Formula & Case & Method & Result \\
\hline
bare Al(110) & recoil ejection of Al from the surface, kick along the outward normal to the Al atom, which has 7 Al-Al bonds to the surface and is outermost, 0.90 nm² cell at 0 K, one trajectory after a recoil of 4.102 eV & r²SCAN molecular dynamics & Al rise (t = 9.73 fs) 0.52 angstrom; Al rise (t = 20.57 fs) 1.05 angstrom; Al rise (t = 30.44 fs) 1.50 angstrom; Al rise (t = 43.45 fs) 2.04 angstrom; Al rise (t = 58.16 fs) 2.57 angstrom; Al rise (t = 72.36 fs) 3.01 angstrom \\
bare α-Al2O3(0001) & recoil ejection of Al from the surface, kick 25° from the outward normal at a random open azimuth to the Al atom, which has 3 Al-O bonds to the surface and is outermost, 1.37 nm² cell at 0 K, one trajectory after a recoil of 18.42 eV & r²SCAN molecular dynamics & Al rise (t = 52.48 fs) 3.54 angstrom; Al rise (t = 64.92 fs) 4.02 angstrom \\